Simulation summary

## AgRhRu$_4$ (P$\bar{6}$m2, No. 187)
PBEsol results
resistivity times mean free path, ρλ (in the basal plane): 5.149 10⁻¹⁶ Ω m²
resistivity times mean free path, ρλ (along c): 12.38 10⁻¹⁶ Ω m²
Poisson's ratio (Hill average): 0.307
longitudinal speed of sound in a polycrystal: 5.893 km/s
transverse speed of sound in a polycrystal: 3.110 km/s
elastic Debye temperature: 430.3 K

## HfCaSb (P4/nmm, No. 129)
PBEsol results
resistivity times mean free path, ρλ (in the basal plane): 20.47 10⁻¹⁶ Ω m²
resistivity times mean free path, ρλ (along c): 316.5 10⁻¹⁶ Ω m²
Poisson's ratio (Hill average): 0.263
longitudinal speed of sound in a polycrystal: 3.982 km/s
transverse speed of sound in a polycrystal: 2.259 km/s
elastic Debye temperature: 254.4 K

## Sr2PdAg (P4/mmm)
r2SCAN results
resistivity times mean free path, ρλ (in the basal plane): 15.84 10⁻¹⁶ Ω m²
resistivity times mean free path, ρλ (along c): 18.66 10⁻¹⁶ Ω m²

## Zr2AuCd (P4mm)
r2SCAN results
resistivity times mean free path, ρλ (in the basal plane): 18.02 10⁻¹⁶ Ω m²
resistivity times mean free path, ρλ (along c): 65.38 10⁻¹⁶ Ω m²

## CuLa$_2$ (R$\bar{3}$m, No. 166)
r2SCAN results
resistivity times mean free path, ρλ (in the basal plane): 13.25 10⁻¹⁶ Ω m²
resistivity times mean free path, ρλ (along c): 8.773 10⁻¹⁶ Ω m²

## AuPdZr$_2$ (P4/mmm, No. 123)
GAM results
resistivity times mean free path, ρλ (in the basal plane): 6.465 10⁻¹⁶ Ω m²
resistivity times mean free path, ρλ (along c): 7.952 10⁻¹⁶ Ω m²

## AlIn$_2$NSb$_2$ (P3m1, No. 156)
PBEsol results
resistivity times mean free path, ρλ (in the basal plane): 44.41 10⁻¹⁶ Ω m²
resistivity times mean free path, ρλ (along c): 92.85 10⁻¹⁶ Ω m²
Poisson's ratio (Hill average): 0.354
longitudinal speed of sound in a polycrystal: 3.754 km/s
transverse speed of sound in a polycrystal: 1.786 km/s
elastic Debye temperature: 203.2 K

## InZnCa (I4/mmm, No. 139)
PBEsol results
resistivity times mean free path, ρλ (in the basal plane): 15.17 10⁻¹⁶ Ω m²
resistivity times mean free path, ρλ (along c): 22.09 10⁻¹⁶ Ω m²
Poisson's ratio (Hill average): 0.249
longitudinal speed of sound in a polycrystal: 3.886 km/s
transverse speed of sound in a polycrystal: 2.247 km/s
elastic Debye temperature: 256.6 K

## RhIr (P$\bar{6}$m2, No. 187)
PBEsol results
resistivity times mean free path, ρλ (in the basal plane): 4.791 10⁻¹⁶ Ω m²
resistivity times mean free path, ρλ (along c): 3.087 10⁻¹⁶ Ω m²

## ZnPt$_2$Hf (P4/mmm, No. 123)
PBEsol results
resistivity times mean free path, ρλ (in the basal plane): 33.62 10⁻¹⁶ Ω m²
resistivity times mean free path, ρλ (along c): 5.188 10⁻¹⁶ Ω m²
Poisson's ratio (Hill average): 0.364
longitudinal speed of sound in a polycrystal: 4.107 km/s
transverse speed of sound in a polycrystal: 1.898 km/s
elastic Debye temperature: 253.6 K

## alpha-Ti (P63/mmc)
PBEsol results
resistivity times mean free path, ρλ (in the basal plane): 12.26 10⁻¹⁶ Ω m²
resistivity times mean free path, ρλ (along c): 9.705 10⁻¹⁶ Ω m²

## Pt$_2$Sc$_3$ (P$\bar{3}$m1, No. 164)
PBEsol results
resistivity times mean free path, ρλ (in the basal plane): 17.28 10⁻¹⁶ Ω m²
resistivity times mean free path, ρλ (along c): 14.65 10⁻¹⁶ Ω m²
Poisson's ratio (Hill average): 0.323
longitudinal speed of sound in a polycrystal: 4.545 km/s
transverse speed of sound in a polycrystal: 2.322 km/s
elastic Debye temperature: 286.1 K